Simulation summary

Within r2SCAN, O interstitial in amorphous In-Ga-Zn-O (In:Ga:Zn = 1:2:1) (charge -2, as an oxide ion, with O bonded to Ga at 1.82 Å, Ga at 1.95 Å, Zn at 2.06 Å) (remark: a learned potential made the glass) is found to have a wavenumber of the highest harmonic normal mode of the defect in a frozen host of 662 cm⁻¹ and a net atomic charge of that O from Bader analysis of -1.31 e.
Interstitial C in 4H-SiC in P63mc (net spin 2 μB at charge 0 and 1 μB at charge -1, in a metastable form at charge 0) was studied in HISS (remark: from an extrapolated curve; such barriers missed their lab check, and real ones can be far lower), where its height of the crossing point above the initial-state minimum in the configuration coordinate diagram, hole capture at q = -1 equals 2.06 eV.
The reaction HfCl4 → HfCl3* + Cl* at a full inhibitor layer of CF3COOH (bound by CF3COOH → C2O2F3* + ½ H2; 6.1 per nm²), less one molecule per cell, on bare Cu(111) surface (1.48 nm² cell, gas at 10 Pa) was studied in transition-state theory on r²SCAN+rVV10 (remark: not checked against measurements; from a constrained structure, not a true saddle; the inhibitors move aside, over an unknown barrier; the product can fall back, so it assumes a further step that takes 1 s; the top may be a constrained point on the way into the layer; with estimated vibrations), where its log10(r_net / s⁻¹) per site at 150 °C, competing reactions neglected equals 4.0, its log10(r_net / s⁻¹) per site at 250 °C, competing reactions neglected equals 2.0 and its log10(r_net / s⁻¹) per site at 350 °C, competing reactions neglected equals -0.2.
The etch step (*CH2)SiF2(CH3) + HF(g) + NH3(g) → *CH3 + NH3(g) + SiF3(CH3)(g) (HF breaking the last Si-C back bond, with NH3 as the proton's relay) on α-cristobalite SiO2(101) slab terminated by 4.9 single Si–OH groups per nm² of surface (1.63 nm² cell) was studied in HSE06-D3(BJ)//r²SCAN+rVV10 with a CCSD(T) cluster correction (remark: not checked against measurements), where its ΔE (separated reactants → separated products) equals -1.14 eV, its ΔE (separated reactants → adsorbed products) equals -2.14 eV and its E_des (both gaseous products together) equals 1.00 eV.